First-principles data

We ran ωB97M-V//r2SCAN+rVV10 on Sn(NMe2)4 adsorbed on a free monolayer of WSe2 (coverage 0.66 per nm², intact) (remark: not checked against measurements) and found that its adsorption energy (negative if bound) is -0.91 eV.
We ran r2SCAN+rVV10 on NO/Si₀.₅Ge₀.₅(100) with OH bonded to the dimer Si and H bonded to the dimer Ge, alternating from side to side along the row (coverage 0.82 per nm², intact) (remark: one random arrangement of the alloy; at best metastable, as a reacted form is lower in r2SCAN+rVV10) and found that its shortest nonbonded distance from adsorbate N to surface Ge is 2.88 Å and its largest change in N-O bond length on adsorption is 0.012 Å.
We ran r2SCAN on r2SCAN+rVV10 geometries on a surface Zn atom (bonded to 3 O, and to O of the adsorbate; level with the adsorbate-free surface's top heavy atom; Zn-O 1.90 to 1.99 Å, Zn-adsorbate O 1.98 Å) beside reacted HCOOH (split into CHO2 (on Zn) and H (on O)) on clean (101̄0) surface of wurtzite ZnO (coverage 0.75 per nm²) (remark: other products may be lower) and found that its Bader charge of Zn (ground state) is 1.31 e and its Bader charge of Zn (with the core hole, counting its charge) is 1.90 e.
When CH₄ on the bare silver (111) surface (coverage 0.87 per nm², intact) is calculated with r2SCAN+rVV10 (remark: this method missed its lab check), the adsorption energy (negative if bound) is -0.16 eV.
When N in a subsurface interstitial site below the mixed Si–Ti terminated (131) face of C54-phase TiSi₂ (axes a < b < c, the most weakly bound atom of an adsorbed layer of 5.4 N atoms/nm² (4 per cell), with the others left on the surface, most stable site 2.15 to 4.3 Å deep) is calculated with rev-vdW-DF2 (remark: this method missed its lab check on pure metals), the energy relative to N on the surface is 1.66 eV.
When polar orthorhombic (Pca21) ZrO2 with La on 6.25% of the cation sites and compensating vacancies on 1.56% of the O sites ((001) film at -1% biaxial strain, one quasi-random Zr30La2O63 cell, uniform polarization reversal through the tetragonal structure) is calculated with r2SCAN+rVV10 (remark: not checked against measurements; the reversed state isn't stable), the barrier to reach the tetragonal phase is 28.9 meV per formula unit.
When the reaction O-H* + Zr(NEtMe)4 → O-Zr(NEtMe)3* + HNEtMe (first ligand exchange) on OH-functionalized amorphous InGaZnO₄ (6.9 groups/nm²) (1.16 nm² cell) is calculated with HSE06-D3(BJ)//r2SCAN+rVV10 (remark: one patch of a glass that a learned potential made; the path is probably at a poor site), the theoretical gap of the thin slab with its surface states (after the step, with any gaseous product gone) is 1.37 eV, the highest occupied level of the slab (after the step, with any gaseous product gone, relative to vacuum) is -5.08 eV and the lowest unoccupied level of the slab (after the step, with any gaseous product gone, relative to vacuum) is -3.71 eV.
We ran B3LYP-D4/C-PCM on the second transition state in the aqueous cleavage of the Si-Si bond of SiHF2-SiH3 (a cluster model of silicon) by water (helped by H3PO4) (3 further explicit waters, etchant at 1 mol/L, associative path; at this point: Si-Si breaks and H transfer) and found that its Si-Si distance (bond to the leaving group) is 2.933 Å and its magnitude of the imaginary frequency is 154 cm-1.
We ran PBEsol on HSE06 geometries on Ga substituting for Zr paired with N substituting for O in monoclinic zirconium oxide (charge -1, spin 1/2, on the O site with 3 Zr at a mean 2.09 Å, about C1 symmetry, nucleus: Ga with 5 O at 1.93 to 2.16 Å and 1 N at 1.98 Å, part of the defect, 1.98 Å from the atom with the most spin) (remark: this charge is never the stable one; the isotropic part lacks core polarization) and found that its isotropic ⁶⁹Ga hyperfine coupling a is -150 MHz and its axial ⁶⁹Ga hyperfine coupling b (A∥ = a + 2b) is 1.50 MHz.
We ran DFT (PBEsol) on Zn transport along the Σ9 (114)[11̄0] symmetric tilt GB in bcc Mo (remark: the same calculation in r2SCAN missed its lab check) and found that its activation energy including any defect formation (along [1-10]) is 2.04 eV, its activation energy including any defect formation (along [22-1]) is 2.94 eV, its activation energy in the easiest direction minus the bulk's is -2.14 eV and its activation energy in the easiest direction minus the bulk's, plus the segregation energy is -2.80 eV.
When the reaction CHCHCCHCHCHO* → CHCHCCHCHCO* + H* on Rh(100) is calculated with r2SCAN+rVV10//rev-vdW-DF2 (remark: the same calculation in rev-vdW-DF2 missed its lab check), the activation barrier from the adsorbed reactant is 0.24 eV.
We ran RPBE on a single Nb adatom on the Fe(100) surface (remark: functionals disagree on its spin) and found that its energy change on exchange with a surface atom is -0.521 eV.